filled beta-cristobalite-type CsTaN2 in Fd-3m, no. 227
functional: PET-OMat-S (machine-learned potential)
formation energy per atom: -0.98 eV/atom

IrClBr3 in Cc, no. 9
functional: rVV10
remark: doubtful
formation energy per atom: -0.54 eV/atom

Al4TeSeS2Br4 in P1, no. 1
functional: r²SCAN+D3(BJ)
formation energy per atom: -1.23 eV/atom

BaGe2Sn3 in P6/mmm
functional: TM
remark: doubtful: it includes the strain energy of another functional's geometry
formation energy per atom: -0.25 eV/atom

Na2PdS2 in Cmc2_1, no. 36
functional: SevenNet-l3i5 (machine-learned potential)
formation energy per atom: -0.85 eV/atom

Ti2TaN3 in Immm, no. 71
functional: HSE06 hybrid DFT
formation energy per atom: -1.56 eV/atom

In3Al2N5 in R3m
functional: DFT (PBEsol)
formation energy per atom: -0.46 eV/atom

BaCuSi2 in R-3m
functional: HSE06 hybrid DFT
remark: doubtful: it includes the strain energy of another functional's geometry
formation energy per atom: -0.23 eV/atom